LiBr (P63/mmc) (-3% biaxial strain in the (10-10) plane) was studied in DFT-PBE, where its energy difference ΔE with respect to the unstrained lattice equals 7.089 meV per atom and its average in-plane normal stress (+ tensile, − compressive) equals -1.866 GPa.